{"formula": "thermal Ir ALD on Ir(100) using CpIr(CO)2 followed by N2H4", "case": "doses: 10 Pa for 2 s then 100 Pa for 10 s, with 5 s purges", "xc": "a mean-field microkinetic model on r2SCAN+rVV10//rev-vdW-DF2 (worse than guessing on published processes)", "remark": "this model missed its lab check; the precursor already loosens a ligand as it lands; the model has no sink for the precursor's carbon, so any that stays limits growth; no growth of Ir, with solid C favoured; that may be false, as this functional puts deposition too far uphill", "net growth per cycle (GPC) of Ir at 100 °C [atoms/nm²]": 0.0069, "net growth per cycle (GPC) of Ir at 200 °C [atoms/nm²]": 0.0070, "net growth per cycle (GPC) of Ir at 300 °C [atoms/nm²]": 0.12}